| formula | symmetry | case | method | remark | result |
|---|---|---|---|---|---|
| m-ZrO₂ | - | tantalum replacing zirconium adjacent to a hydrogen interstitial (Ta_Zr–Hᵢ), charge 0, atom: Ta with 1 H at 1.75 Å and 7 O at 1.96 to 2.31 Å, part of the defect | r2SCAN | - | ground-state Bader charge of Ta 2.77 e |
| bare θ-TaN(0001), ending in Ta | - | surface Ta atom (bonded to 3 N, and to Mo and Cl of the adsorbate; level with the adsorbate-free surface's top heavy atom) beside reacted MoO2Cl2 (split into ClMo (on Ta), 2 × O (on Ta) and Cl (on Ta)), coverage 1.12 per nm² | r2SCAN on r2SCAN+rVV10 geometries | the surface is metastable, as it has a lower form; other products may be lower | ground-state Bader charge of Ta 1.01 e; Bader charge of Ta with the core hole (hole charge included) 0.40 e |
| Ta(110) (clean surface) | - | surface Ta atom (bonded to H and 10 Ta, and to Si of the adsorbate; 0.1 Å above the adsorbate-free surface's top heavy atom; one of 4 alike) beside the adsorbed product of the step Si2H6 → SiH3* + SiH3*, adsorbate coverage of 0.81 per nm² | r2SCAN on r2SCAN+rVV10 geometries | the product may have lower forms | ground-state Bader charge of Ta 0.25 e; Bader charge of Ta with the core hole (hole charge included) -0.51 e; difference between the highest and lowest initial-state Ta 4f7/2 shifts of like atoms 0.06 eV |
| IrSi | Pnma, no. 62 | tantalum replacing iridium (TaIr) | r2SCAN | - | Ta Bader charge 1.43 e; Ta magnetic moment 0 μB; Ω_rel 5.3 Å³; minimum Ta-Si distance 2.57 Å; minimum Ta-Ir distance 2.70 Å |
| an extra Ta atom in amorphous Ti35Al15N50 | - | relaxed from the largest voids, mean over sites | r2SCAN | a learned potential made the glass | Bader partial charge of tantalum at the transition state of the lowest-activation-energy hop 1.96 e; V_Bader(Ta) at the lowest-barrier saddle point 13.2 Å³; magnetic moment of Ta at the saddle point of the jump with the lowest migration barrier 0 μB; Ta nearest-neighbor distance in the transition state of the easiest hop 2.00 Å |